Formula, Space group, Functional, Net magnetic moment [μB/atom]
RuThTe, F4̄3m, DFT-r2SCAN, 0.00
Cu₅Y₆Si₇, P6̄2m, DFT-PBEsol, 0.00
AgBaO₃, Pm3̄m, DFT-r2SCAN, 0.00
CdOHBr, P6₃mc, DFT-r2SCAN, 0.00